Simulation summary

Task: estimate the GGA-PBEsol result for MgY2GeN4 [I-42m].
Answer: Debye characteristic temperature from elastic data 351.4 K

Task: estimate the r²SCAN result for ScAgS$_2$ [P3m1].
Answer: Debye characteristic temperature from elastic data 265.4 K

Q: What does GGA-PBEsol give for MgAgScTe3 [Cm]?
A: The Debye characteristic temperature from elastic data is 130.1 K.

Q: What does GGA-PBEsol give for Ni$_2$CuMo [I$\bar{4}$m2]?
A: The Debye characteristic temperature from elastic data is 383.9 K.

Q: What does GGA-PBEsol give for NiVTa$_2$ [P4/mmm]?
A: The Debye characteristic temperature from elastic data is 290.9 K.

Q: What does GGA-PBEsol give for ZrAl$_2$CaO$_6$ [R3]?
A: The Debye characteristic temperature from elastic data is 697.8 K.

Task: estimate the GGA-PBEsol result for Al$_2$S$_2$Te [I4$_1$md].
Answer: Debye characteristic temperature from elastic data 279.0 K

Task: estimate the DFT-LDA result for ZrHfCB [P4/mmm].
Answer: Debye characteristic temperature from elastic data 538.8 K

Task: estimate the GGA-PBEsol result for MgBaAsH [P3m1].
Answer: Debye characteristic temperature from elastic data 294.9 K

Q: What does GGA-PBEsol give for AuKRbAs [Ama2]?
A: The Debye characteristic temperature from elastic data is 139.6 K.

Q: What does GGA-PBEsol give for Ti$_4$Si$_3$Pt [Cmmm] (remark: doubtful: it relaxed to a cell whose proportions differ from the given one's by over 8%)?
A: The Debye characteristic temperature from elastic data is 461.0 K.

Q: What does GGA-PBEsol give for Pb$_3$Nb$_5$ [Cmmm]?
A: The Debye characteristic temperature from elastic data is 212.7 K.